{"formula": "6-cation-layer unsupported (101) slab of anatase TiO₂ (space group I41/amd)", "case": "2×1 cell, bare, doped with 2 Dy for Ti and 1 O vacancy per 39 Å² cell, dopants in the second cation layer", "xc": "one-shot HSE06 on r2SCAN+rVV10 orbitals and geometries", "remark": "the same calculation in r2SCAN+rVV10 missed its lab check", "segregation energy of Dy from the film's middle, negative if favorable [eV per Dy]": -0.201}
{"formula": "freestanding (001)-oriented monoclinic Hf₀.₅Zr₀.₅O₂ (P21/c) thin film with a thickness of 6 cation layers", "case": "Hf and Zr in alternate planes, 2×1 cell, bare, doped with 2 Dy for Hf and 1 O vacancy per 53 Å² cell, dopants in the second cation layer at the face with the lower vacuum level before doping", "xc": "r2SCAN+rVV10", "remark": "this method missed its lab check", "segregation energy of Dy from the film's middle, negative if favorable [eV per Dy]": -0.050}